r2SCAN+rVV10 predicts that HCl on alpha-cristobalite SiO2(101) bearing 4.9 surface Si-CH3 groups per nm² (adsorbed without dissociation, 0.61/nm²) has a shortest hydrogen bond (Cl-H···O, from the adsorbate's H to the acceptor) of 1.86 Å and a largest change in Cl-H bond length on adsorption of 0.026 Å.

vdW-DF2 gives HCOOH/O-terminated TiN(111), the O filling every site of the would-be next N layer (coverage 1.08 per nm², reacted: split into CHO2 (on Ti) and H (on O), 1 O-H bond opened) (remark: not checked against measurements; an idealized termination; other products may be lower) a reactive adsorption energy from the gas (negative if exothermic) of -1.71 eV.

DFT-r2SCAN predicts that an O atom (bonded to 2 In and 1 Ga; to 3 In and 1 Ga without the defect; 3.65 Å from the defect) at interstitial H (charge -1; as a hydroxyl; nearest metals Ga at 2.4 Å, In at 2.6 Å, In at 2.6 Å, In at 2.6 Å and In at 2.9 Å) in a-InGaZnO (In:Ga:Zn = 2:2:1) (remark: not checked against measurements; a learned potential made the glass; it may ionize in a larger cell; metals trap two of the electrons, and in HSE06 such forms are almost never as stable as charge +1; without the cell's charged background, about 0.2 eV higher per unit of positive charge; with the core hole its sign may differ) has an initial-state O 1s binding-energy shift (relative to its element's mean in the defect-free film) of -0.43 eV and an initial-state O 1s binding-energy shift (relative to the same atom without the defect) of -0.27 eV.

r2SCAN-D4//ωB97X-D3(BJ) predicts that the gas-phase ion-pair dissociation e⁻ + BCl2(OH) → BCl(OH)⁺ + Cl⁻ + e⁻ (remark: not checked against measurements) has a thermochemical threshold energy at 0 K of 8.64 eV.

a mean-field microkinetic model on optB88-vdW//rev-vdW-DF2 (worse than guessing on published processes) gives thermal atomic layer deposition of Al3Ti on Al-terminated Al3Ti(110) using TiCl4 followed by Al(CH3CH(CH2)CH3)3 (doses: 10 Pa for 2 s then 100 Pa for 10 s, with 5 s purges) (remark: this model missed its lab check; growth, off the film's composition, with solid Al4C3 favoured; the co-reactant alone keeps depositing its own metal) a net Al growth per cycle (100 °C) of 18 atoms/nm² and a net Ti growth per cycle (100 °C) of 0.88 atoms/nm².

r2SCAN+rVV10 gives a free-standing (100) slab of tetragonal (P42/nmc) ZrO2 with 8 cation layers (Miller indices referred to a 3.6 × 3.6 × 5.2 Å cell, 2 H2O adsorbed per 37 Å² surface cell on each side) (remark: not checked against measurements) a change from the bulk in the spacing between cation layers 1 and 2 (counted from the surface, mean of both faces) of -16.4 %, a change from the bulk in the spacing between cation layers 2 and 3 (counted from the surface, mean of both faces) of 11.9 %, a change from the bulk in the spacing between cation layers 3 and 4 (counted from the surface, mean of both faces) of -6.5 % and a change from the bulk in the spacing between cation layers 4 and 5 (counted from the surface, mean of both faces) of 6.0 %.

ωB97M-V//ωB97X-D3(BJ) predicts that the gas-phase reaction HfCpCl3 + B(OH)(OSiH3)2 → Hf(OB(OSiH3)2)Cl3 + CpH (second reactant: a molecular model of boron's hydroxyl; surface modeled: silica) (remark: not checked against measurements; another of the model's groups binds in the highest saddle, which may lie too low; part of the path wasn't followed, so the barrier may be higher) has an activation enthalpy at 298 K (from separated reactants, singlet path) of 71.9 kJ/mol.

ωB97M(2)//PBE0-D3(BJ) predicts that the gas-phase reaction MoOF2 → MoOF + F has a reaction enthalpy at 298 K of 535.4 kJ/mol.

CCSD(T)//ωB97X-D3(BJ) gives the gas-phase dissociative ionization e⁻ + Co(acac) → Co + acac⁺ (rearranged) + 2 e⁻ (acac: acetylacetonato) (remark: not checked against measurements) a thermochemical threshold energy at 0 K of 12.46 eV.

DD-PBE0 predicts that interstitial oxygen in low-density amorphous InGaZnO4 (4.75 g/cm³) (at a site where it rests at charge 0 as a peroxide ion, with O bonded to Zn at 2.01 Å, In at 2.25 Å, and O bonded to Ga at 1.90 Å, In at 2.27 Å, Fermi level at the conduction band minimum, against ½O2) (remark: a learned potential made the glass; not checked against measurements, and a related check on crystals missed; a single hole may be bound too weakly; one site in one model; includes a lasting rearrangement of the glass; a lower form of another sort isn't counted) has a formation energy (charge -1) of -0.53 eV.

DFT-r2SCAN gives Si-doped Pca21 HfO2, 6.25% of cation sites, with (010)-layered dopants occupying adjacent cation planes in sequence (mechanically free Hf30Si2O64 cell, single-domain switching by way of Pbcm, oxygen traversing the cation layers) (remark: not checked against measurements) a switching barrier of 255.9 meV per formula unit, an energy of the reversed state relative to the start, with the dopants left in place of 37.6 meV per formula unit and a spontaneous polarization (half the charge switched along c) of 83.9 μC/cm².

DFT-r2SCAN gives substitutional Si on the Y sublattice paired with a single Y vacancy in YSi (Cmcm) (remark: not checked against measurements; a lower path may exist) a migration volume (along b) of 6.8 Å³, a Vineyard attempt frequency (along b) of 9.1 THz and a magnitude of the saddle's imaginary frequency (along b) of 2.9 THz.

rev-vdW-DF2 predicts that Mo((CH3)3CN)2(N(CH3)2) adsorbed on Mo(110) (remark: this method missed its lab check) has a formation energy (against Mo(s), CH4(g), NH3(g) and H2(g)) of 4.25 eV.

harmonic transition-state theory on rev-vdW-DF2 predicts that the surface reaction Al(C2H5)2I* → Al(C2H5)2* + I* on the Al-terminated γ-TiAl(110) surface (remark: this method missed its lab check on barriers; no saddle was found on the path; a reactant or product has no intact minimum; further bonds break past the saddle) has a log10 of the reaction probability per collision from the gas (300 °C) of 0.0.

RPBE//r2SCAN+rVV10 gives the reaction (O)2Hf(C5H5)(NMe2)* + H2O → (O)2Hf(C5H5)(OH)* + HNMe2 (co-reactant's ligand exchange; following O-H* + HfCp(NMe2)3 → O-Hf(C5H5)(NMe2)2* + HNMe2 and then O-H* + O-Hf(C5H5)(NMe2)2* → (O)2Hf(C5H5)(NMe2)* + HNMe2; the grafted Hf is bonded to three O of the surface) on hydroxylated monoclinic HfO2(-111), with 2.3 terminal OH and 2.3 bridging OH per nm² (1.31 nm² cell) (remark: r2SCAN+rVV10 missed its lab check on barriers; the barrier may be largely the molecule's release from another site) an activation barrier (from the adsorbed state) of 0.58 eV, a transition-state energy (relative to the separated reactants) of 0.02 eV, a reverse barrier (from the adsorbed products) of 1.44 eV and an overall barrier (largest rise from any state to a later one, desorption included) of 0.58 eV.

DFT-r2SCAN gives cleavage through a sheet of interstitial N in the (111) plane of Al (Fm-3m) (3.63 N per nm² or 1 per 4 primitive cells of the plane, neutral cell, cut between atomic planes 2.30 Å apart, with N on the relaxed surface after cleaving) a work function (of the face with N) of 4.64 eV.

r2SCAN+rVV10//rev-vdW-DF2 predicts that *SiH2OCH(CH3)2 → *SiHOCH(CH3)2 + *H on C54-TiSi2(111) (Si-terminated) (remark: not checked against measurements) has a reaction energy (each species adsorbed separately) of -0.11 eV.

HSE06-D3(BJ)//r2SCAN+rVV10 with a ωB97M-V cluster correction gives the reaction GeH3CH3(g) → GeH2CH3* + H* (dissociative adsorption) at two bonded surface atoms (bare Ge and bare Ge) on otherwise hydrogen-terminated Ge(110) surface (cell cross-section 1.36 nm² parallel to the surface) (remark: not checked against measurements) an adsorption energy before reaction (negative if bound) of -0.52 eV and a reaction energy (from the separated reactants to the product) of -1.84 eV.

DFT-PBEsol predicts that TiO2 in the brookite structure with substitution of 3 Ge for Ti per 8 f.u. (single quasirandom atomic arrangement, relaxed to σ_ij = 0) (remark: the same calculation in r2SCAN+rVV10 missed its lab check; these methods wrongly put other TiO2 phases below rutile; the brookite cell's phonons weren't tested) has an energy relative to the rutile phase of 8.8 meV per formula unit.

HSE06 (partly with r2SCAN force constants) + T-matrix and Boltzmann transport predicts that the point defect Y_Zn in ZnO (defect charge +1, conc. 1E20 cm-3, w/o free-carrier scattering, directional avg.) (remark: the same calculation in r2SCAN missed its lab check on dopants that give free carriers; the defect's scattering is probably a little low) has a reduction of the lattice thermal conductivity at 300 K of 34 % and an added thermal resistivity at 300 K of 9.4 m K/kW.

DFT-r2SCAN predicts that vacancy-assisted Ni migration in TiC (Fm-3m) (replacing carbon, with a carbon-site vacancy as its partner) (remark: not checked against measurements; activation energies built on it missed their lab check) has a migration barrier (in all three dimensions) of 2.35 eV and a top of the highest hop in which the guest moves (above the lowest guest-vacancy pair) of 0.24 eV.

r2SCAN+rVV10//rev-vdW-DF2 gives an adlayer of atomic C on Co/Si-terminated CoSi(100) (1.17 nm² cell) (remark: not checked against measurements; the surface itself rearranges; the slab's lower magnetic state isn't used) a mean formation energy per adsorbate (0.9 per nm², against CH4(g) and H2(g)) of 2.78 eV, a mean formation energy per adsorbate (3.4 per nm², against CH4(g) and H2(g)) of 2.78 eV, a mean formation energy per adsorbate (5.1 per nm², against CH4(g) and H2(g)) of 2.77 eV, a mean formation energy per adsorbate (6.8 per nm², against CH4(g) and H2(g)) of 2.75 eV and a mean formation energy per adsorbate (8.5 per nm², against CH4(g) and H2(g)) of 2.81 eV.

r2SCAN+rVV10 predicts that Mg-W co-doped wurtzite AlN with 6.25% Mg and 2.08% W on the cation sites (cell and ions relaxed to zero stress, single Al44Mg3WN48 SQS cell) has a mean Born effective charge of Al (perpendicular to c) of 2.56 e, a mean Born effective charge of Al (along c) of 2.71 e, a mean Born effective charge of Mg (perpendicular to c) of 1.79 e, a mean Born effective charge of Mg (along c) of 2.02 e, a mean Born effective charge of W (perpendicular to c) of 3.37 e and a mean Born effective charge of W (along c) of 4.51 e.

harmonic transition-state theory on rev-vdW-DF2 gives the reaction Ru(dmbd)(CO)3* → Ru(CO)3* + dmbd* on Ru(0001) precovered with 1.3 dmbd per nm² (1.59 nm² cell, dmbd: 2,3-dimethylbutadiene) (remark: this method missed its lab check on clean surfaces' barriers; a ligand is bound by another atom than usual; a lower path may have been missed; only an estimate, as no saddle converged; may be too fast, as any rise to the separated fragments isn't counted) a log10 of the forward rate constant in s⁻¹ (200 °C) of 0.3, a log10 of the forward rate constant in s⁻¹ (300 °C) of 2.9 and a log10 of the forward rate constant in s⁻¹ (400 °C) of 4.7.